Simulation summary

Compound, Symmetry, Functional, GH [GPa], Polycrystalline Young's modulus (Hill) [GPa], Poisson's ratio νH in the Hill approximation, Longitudinal wave speed cL in a polycrystal [km/s], S-wave velocity of the polycrystalline material [km/s], ΘD (elastic) [K]
Hf₃ZrCN₃, Pmmm, MACE-MPA-0 (machine-learned potential), 168.1, 421.4, 0.253, 6.552, 3.766, 545.1